Q: What does DFT (PBEsol) give for InVC₂ (space group No. 186)?
A: The static k value is 27.8.

Task: estimate the DFT (PBEsol) result for Mg₃CdO₄ (space group No. 215).
Answer: static k value 6.8

Task: estimate the DFT (PBE) result for RbAlO₂ (space group No. 33).
Answer: static k value 9.2

Task: estimate the DFT (PBEsol) result for AlGaN2 (space group P4/mmm).
Answer: static k value 30.5

Q: What does DFT (PBE) give for In₂AlGaO₆ (space group No. 146)?
A: The static k value is 14.8.

Task: estimate the DFT (PBE) result for Na7LiSe4 (space group P-43m).
Answer: static k value 8.8

Q: What does DFT (PBEsol) give for Na₄Br₃Cl (space group No. 221)?
A: The static k value is 7.3.

Task: estimate the DFT (PBEsol) result for NbCoPb (space group No. 216) (remark: doubtful).
Answer: static k value 37.5